Computed values

| compound | symmetry | system | method | remark | result |
|---|---|---|---|---|---|
| YPt2In(010) slab | P21/m, no. 11 | 10.9 Å thick film | HSE | doubtful | electronic density of states near the Fermi level (within about 0.2 eV) 0.435 states/eV per atom |
| HfTaSe2Te2 | Cm, no. 8 | - | HSE06+D3(BJ) | - | electronic density of states near the Fermi level (within about 0.2 eV) 0.354 states/eV per atom |
| CoNi3Cu2(11-20) slab | P3m1, no. 156 | 7.4 Å thick film | HSE | - | electronic density of states near the Fermi level (within about 0.2 eV) 0.263 states/eV per atom; DOS spin polarization near EF 5.09 %; largest local magnetic moment (spin contribution) 2.254 μ_B |
| VMn5Ga4(110) slab | P4/mmm, no. 123 | 6.0 Å thick film | DFT-LDA | doubtful | electronic density of states near the Fermi level (within about 0.2 eV) 0.848 states/eV per atom; DOS spin polarization near EF -27.45 %; largest local magnetic moment (spin contribution) 3.145 μ_B |
| Ga2Sn2Bi(100) slab | P4/mbm, no. 127 | 4.3 Å thick film | DFT-LDA | - | electronic density of states near the Fermi level (within about 0.2 eV) 0.526 states/eV per atom |
| WTiO4 | - | (110) film, about 7 Å thick ({100} on the underlying tetragonal axes) | GGA-PBEsol | - | electronic density of states near the Fermi level (within about 0.2 eV) 0.335 states/eV per atom |
| HfZrC(11-20) slab | P3m1, no. 156 | 6.5 Å thick film | GGA-PBEsol | - | electronic density of states near the Fermi level (within about 0.2 eV) 0.992 states/eV per atom |
| Ti2Co2Pd | P4/mbm | (101) surface, 9.3 Å film | rev-vdW-DF2 | - | electronic density of states near the Fermi level (within about 0.2 eV) 0.941 states/eV per atom |
| Pd3Au | I4/mmm | (100) surface, 7.9 Å film | v2-sregTM | - | electronic density of states near the Fermi level (within about 0.2 eV) 1.617 states/eV per atom |
| TaAu5 | - | slab model of the (10-10) surface, ~13 Å slab cut parallel to {11-20} of the hexagonal parent structure, with Hg occupying the outermost Au sites | HSE | - | electronic density of states near the Fermi level (within about 0.2 eV) 0.393 states/eV per atom |
| Ti3InN | C2/m | (100) surface, 8.9 Å film | r²SCAN | - | electronic density of states near the Fermi level (within about 0.2 eV) 0.890 states/eV per atom |
| Cr8N(100) slab | P42/mnm, no. 136 | 4.1 Å thick film | r²SCAN | - | electronic density of states near the Fermi level (within about 0.2 eV) 0.901 states/eV per atom |
| TiNbSi4(110) slab | F222, no. 22 | 4.1 Å thick film | GGA-PBEsol | - | electronic density of states near the Fermi level (within about 0.2 eV) 0.747 states/eV per atom |
| TaW2Mo | P4mm | (110) surface, 6.7 Å film | HSE | - | electronic density of states near the Fermi level (within about 0.2 eV) 0.757 states/eV per atom |
| CoPtNiAl | R3m, no. 160 | - | r²SCAN | - | electronic density of states near the Fermi level (within about 0.2 eV) 0.677 states/eV per atom; average Fermi velocity 3.628 10⁵ m/s; DOS spin polarization near EF -32.17 %; largest local magnetic moment (spin contribution) 1.607 μ_B |
| Ti2N | P-31m | - | HISS | - | electronic density of states near the Fermi level (within about 0.2 eV) 0.508 states/eV per atom |